{"formula": "the gas-phase ligand exchange Ni(CH2CHCH2)Cp + BCl3 → NiCpCl + BCl2CH2CHCH2", "xc": "ωB97X-D3(BJ)", "R_Ni–C (reacting bond in reactant 1) [Å]": 1.94, "first-reactant Mayer bond order for the Ni–C bond that undergoes reaction": 1.96, "Hirshfeld charge of Ni in the first reactant [e]": 0.10, "r(B-Cl) for the reacting bond of reactant 2 [Å]": 1.74, "MBO of the reacting B–Cl bond in reactant 2": 1.33, "boron partial charge in reactant 2 (Hirshfeld scheme) [e]": 0.16}
{"formula": "transition state of the gas-phase ligand exchange Ni(EtCp)2 + AlCl3 → Ni(EtCp)Cl + Al(EtCp)Cl2", "case": "step 1 of the 2-step triplet mechanism", "xc": "ωB97X-D3(BJ)", "Ni–C distance (bond broken in the reaction) [Å]": 2.15, "nickel-carbon bond order from Mayer analysis for the bond that the reaction breaks": 1.08, "Al–Cl distance (bond broken in the reaction) [Å]": 2.14, "aluminum-chlorine bond order from Mayer analysis for the bond that the reaction breaks": 1.03, "Ni–Cl distance (bond formed in the reaction) [Å]": 3.09, "nickel-chlorine bond order from Mayer analysis for the bond that the reaction forms": 0.12}